crystal & case & method & remark & minimum Hf-Ni distance between adsorbate Hf and surface Ni [Å] \\
\hline
Hf(NMe2)4 adsorbed on bare NiSi(010), in the setting Pnma, whose b is the shortest axis & adsorbed as the whole molecule, 0.44 per square nanometre & rev-vdW-DF2 & partly dissociated, with a bond stretched by over 18%; the thin slab distorts; the surface is metastable, as it has a lower form & 2.98 \\